Calculated properties

LAK ΔSCF on r²SCAN geometries gives the nearest metal to an H on metal at interstitial H (charge -1) in amorphous In-Ga-Zn oxide (In:Ga:Zn = 2:2:1) (remark: not checked against measurements; a learned potential made the glass; some sites include a lasting rearrangement of the glass; most sites probably have a lower form) a Ga 2p XPS BE shift variability between sites where the probed atom is Ga (1 SD, n = 10) of 0.26 eV and a Zn 2p XPS BE shift variability between sites where the probed atom is Zn (1 SD, n = 7) of 0.38 eV.
PBE0-D3(BJ)/SMD//B3LYP-D4 with no outer waters gives the aqueous conversion of [Sb(C4H3O6)(OH)]⁻ (distorted trigonal pyramidal, singlet, ligand bound by 1 alcohol O and 1 carboxyl O, protonated at alcohol O) to [Sb(C4H2O6)(H2O)]⁻ (seesaw, singlet, ligand bound by 2 alcohol O and 1 carboxyl O) (balanced by liquid water; ligand, in any protonation state: L-tartrate) (remark: not checked against measurements) a standard-state Gibbs free energy change (25 °C) of 6.9 kJ mol⁻¹.
r²SCAN+rVV10 gives the reaction Mg-O + H2O → Mg-OH + H-O of one molecule with one Mg-O bond in amorphous CaMgSi2O6 (at one 2.02 Å bond picked for a low transition state and for a low product, with the attacked Mg bonded to 5 O, and the leaving O to 1 Si, 1 Mg and 1 Ca at angles of 88° and 118° to the bond) (remark: barely checked against measurements; a learned potential made the glass; other bonds change too; probably about 0.2 eV too low, to judge by coupled cluster on molecules; the search is unsure in glasses with a metal; includes the molecule's move from another atom, where it may react more easily; the attacked bond doesn't fully break) an E_TS − E(lowest state of the molecule beside the bond) of 0.32 eV.
B2GP-PLYP-D3(BJ)//ωB97X-D3(BJ) predicts that the gas-phase DEA reaction SnBr3I + e⁻ → SnBr2I + Br⁻ (remark: not checked against measurements) has a reaction threshold energy from thermochemistry at 0 K of -0.34 eV.
r²SCAN gives a Si dangling bond (backed by three Si) near the interface of HfO2/SiO2 on Si(001) (model 2) (0.8 Å into the Si from interface 1, the upper (001) face of Si against SiO2) (remark: one site in one model; shallow levels aren't counted) an energetically favored charge state with E_F at the VBM of silicon of 0.00 e and a defect charge state with the Fermi level at the Si conduction band edge of -1 e.
r²SCAN+rVV10 gives polar orthorhombic HfO2 (space group Pca2_1) with 6.25% of the cations replaced by La and 6.25% by Nb (zero external stress, random alloy modelled by one Hf28La2Nb2O64 SQS) a CN_eff(La) of 6.8, a mean bond distance of La to its bonded neighbours of 2.366 Å, a CN_eff(Hf) of 6.7, a mean bond distance of Hf to its bonded neighbours of 2.133 Å, a CN_eff(Nb) of 6.4 and a mean bond distance of Nb to its bonded neighbours of 2.042 Å.
rev-vdW-DF2 predicts that In_Se in free-standing monolayer InSe (remark: such values missed their lab check) has a (0/−1) CTL above the VBM of 1.44 eV, a (0/−1) CTL below the CBM of 0.02 eV and a vacuum-aligned ε(0/-1) of -4.71 eV.
r²SCAN gives the complex formed by a substitutional Ga dopant and a substitutional B dopant (GaSi–BSi) in Si (charge 0, C3v symmetry, local vibrational mode: the only one, 2-fold degenerate) (remark: the structure may be metastable in r2SCAN; the ground state's spin is unsure; the structure changed as it relaxed) a kinetic energy distribution (KED) fraction for the B atom in the defect of 0.79, a fraction of the mode's kinetic energy on a Si atom 2.04 Å from the defect's B atom of 0.07, a fraction of the mode's kinetic energy on a Si atom 2.05 Å from the defect's B atom (larger fraction of 2 such atoms) of 0.06 and a fraction of the mode's kinetic energy on a Si atom 2.05 Å from the defect's B atom (smaller fraction of 2 such atoms) of 0.06.
transition-state theory on r²SCAN+rVV10 gives the reaction Si-N + HF → Si-F + H-N of one molecule with one Si-N bond in hydrogenated amorphous silicon carbonitride (a-SiCN:H, 21 at.% H, Si46N32C26H28 cell) (one representative 1.79 Å bond, attacked Si coordinated by 3 N and 1 C, leaving N by 3 Si at 116° and 120° to that bond) (remark: not checked against measurements; the glass is a bond-switching model; this glass's gap and easiest reactions may be those of defects; the attacked bond doesn't fully break; a higher saddle may lie on the way; no tunnelling or back reaction) a log₁₀ of the elementary-step rate constant in s⁻¹ once the molecule has reached the bond, at 400 °C of 1.0, a log10 per-bond rate (s⁻¹, equilibrated with 1 bar of gas, 400 °C) of -1.0, a log₁₀ of the elementary-step rate constant in s⁻¹ once the molecule has reached the bond, at 900 °C of 5.8 and a log10 per-bond rate (s⁻¹, equilibrated with 1 bar of gas, 900 °C) of 1.6.
r²SCAN+rVV10 gives the removal of one surface atom as GaCl3(g) on reconstruction of the clean β-phase Ga2O3 (010) face, with 2.9 O removed per nm² and 2 Cl put in place of each (cell area 1.37 nm²) (remark: not checked against measurements; a rebuilt layer, which a real surface needn't reach; an upper bound) a ΔE_rem (minimum over sites found, any ligands supplied by the surface) of 3.81 eV.
one-shot HSE06 on r²SCAN+rVV10 orbitals and geometries predicts that free-standing wz-ZnO(11-20) (bulk space group P6_3mc, thickness of 5 cation layers) (pristine surface) (remark: not checked against measurements) has a γ_surf (mean of both faces) of 1.05 J m-2 and an E − E_bulk(wurtzite, P63mc) of 379.9 meV per cation.
LAK on r²SCAN geometries gives an In atom (bonded to 5 O and 1 H; to 6 O without the defect; 2.21 Å from the defect) at an O vacancy holding two H (charge 0; as two H on metals; the missing O was bonded to 2 In and 1 Ga; nearest metals Ga at 1.9 Å, In at 2.1 Å, In at 2.2 Å, Ga at 3.6 Å and In at 3.7 Å) in amorphous In-Ga-O with In:Ga = 1:1 (remark: such values missed their lab check, which had only other elements; a learned potential made the glass) a ¹¹⁵In quadrupole coupling C_Q (eQV_zz/h) of 116 MHz.
HSE gives Cd on Al's site in α-Al2O3 in R-3c (in its lowest form at each charge) (remark: the supercell may bias an open shell's anisotropy; not checked against measurements) a lowest principal value of the force dipole tensor at defect charge q = 0 (positive when it dilates the crystal) of 14.2 eV, a median of the three elastic dipole tensor eigenvalues for the defect with charge 0 (positive when the crystal tends to expand) of 18.3 eV and a maximum eigenvalue of the elastic dipole tensor P_ij for q = 0 (positive = expansive) of 20.8 eV.
rev-vdW-DF2 gives solid Cu(thd)2 (molecular crystal, space group P21/c, 2 formula units per primitive cell) a volumetric mass density of 1.218 g/cm3, a lattice constant along the unique axis of 10.982 Å and a frequency of the lowest optical mode at the Γ point of 25 cm^-1.
scalar-relativistic ωB97M-V predicts that the rubidium–silver neutral-atom pair in isolation (lowest-lying state found, central collision (b = 0), energy in the centre-of-mass frame) (remark: not checked against measurements) has a r_min at 1 eV of 2.154 Å, a r_min at 3 eV of 1.979 Å, a r_min at 10 eV of 1.710 Å, a r_min at 30 eV of 1.442 Å, a r_min at 100 eV of 1.153 Å and a r_min at 300 eV of 0.915 Å.
HSE predicts that Cu-for-Se substitution in a freestanding 2H-phase MoSe2 monolayer has a most stable charge state for E_F at midgap of 0.00 e, a most positive stable charge state of 1 e and a lowest thermodynamically stable charge state of -1 e.
a mean-field microkinetic model on RPBE//rev-vdW-DF2 (worse than guessing on published processes) gives CoAl film growth on CoAl(110) (Al/Co termination) from CoCl2–Al(N(CH3)2)3–H2 thermal ALD cycles (doses: 10 Pa for 2 s then 100 Pa for 10 s then 100 Pa for 10 s, with 5 s purges) (remark: this model missed its lab check; growth from the precursor alone may be false; self-limited growth, off the film's composition) a net growth per cycle (GPC) of Al at 200 °C of 0.00 atoms/nm², a net growth per cycle (GPC) of Co at 200 °C of 0.22 atoms/nm², a net growth per cycle (GPC) of Al at 300 °C of 0.00 atoms/nm², a net growth per cycle (GPC) of Co at 300 °C of 0.34 atoms/nm², a net growth per cycle (GPC) of Al at 400 °C of 0.00 atoms/nm² and a net growth per cycle (GPC) of Co at 400 °C of 2.1 atoms/nm².
GGA-PBEsol gives B1-phase AlN with Mg occupying 8.33% and Ti occupying 8.33% of cation sites (zero external stress, random alloy modelled by one Al40Mg4Ti4N48 SQS) (remark: the same calculation in r2SCAN+rVV10 missed its lab check) a ΔE relative to wurtzite of 106.5 meV per formula unit.
rev-vdW-DF2 gives the reaction SiFCH3* → SiCH3* + F* on Si-terminated Mo3Si(110) (remark: this method missed its lab check) an activation energy (E_a) relative to the adsorbed reactant state of 0.47 eV.
r²SCAN predicts that interstitial Ti in HfO2 in P42/nmc (remark: the spin is unsure; a lower state may be missing) has a Ti site-projected magnetic moment inside the PAW augmentation sphere, defect charge +2 of 1.32 μ_B and a Ti site-projected magnetic moment inside the PAW augmentation sphere, defect charge +1 of 0.66 μ_B.
TASK on r²SCAN geometries predicts that diamond-structure Ge (Fd-3m) in which Bi replaces 0.781% of the atoms (N_Bi = 3.4×10²⁰ cm⁻³) (neutral dopants in a periodic supercell, undoped r2SCAN lattice parameters, without SOC, CBM taken at L) (remark: not checked against measurements) has an electron–dopant coupling strength (RMS matrix element × cell volume, Δk = 0.96 Å⁻¹, 0.02 eV from the CB edge) of 51 eV Å³.
PBEsol + dilute-defect thermodynamics gives orthorhombic NiSi in #62 (Ni-rich by 0.2 at.%) (remark: the same calculation in r2SCAN missed its lab check on diffusion in compounds; a lower path may exist) an apparent activation energy for diffusion parallel to c by the Ni vacancy mechanism at 300 °C, formation and migration energies combined of 4.67 eV, an apparent c-axis diffusion activation energy at 300 °C, Ni antisite–vacancy complex mechanism, formation plus migration of 2.49 eV, an apparent c-axis diffusion activation energy at 300 °C, Si antisite–vacancy complex mechanism, formation plus migration of 8.31 eV and an effective activation energy for divacancy-mediated diffusion along the c axis at 300 °C (formation + migration) of 3.53 eV.
ωB97M-V/SMD//B3LYP-D4 gives hydrolytic cleavage of the germanium–silicon bond of the SiGe model compound GeH(SiH3)2-SiH3 by H2O in an aqueous medium (neat H₂O, direct path not via an adduct, 3 added explicit H₂O) (remark: this method missed its lab check) a Gibbs free energy of the reactant complex relative to the separated reactants at 25 °C of 21.2 kJ mol⁻¹, a transition-state free energy at 25 °C for germanium–oxygen bond formation, germanium–silicon bond cleavage and 4 hydrogen transfers, referenced to infinitely separated reactants of 200.9 kJ mol⁻¹ and a ΔG of the product complex vs. separated reactants (25 °C) of 33.3 kJ mol⁻¹.
r²SCAN predicts that a Si dangling bond (backed by two Si and one Ge) with N in place of the Si near the interface of HfO2/SiO2 on Si0.75Ge0.25(001) strained to Si (0.5 Å into the Si0.75Ge0.25 from interface 1, the upper (001) face of Si0.75Ge0.25 against SiO2) (remark: one site in one model; one charge is only metastable; the same calculation in HSE06 missed its lab check) has a (0/-1) charge transition level above the VBM of Si0.75Ge0.25 of 0.67 eV and a (-1/-2) charge transition level above the VBM of Si0.75Ge0.25 of 0.84 eV.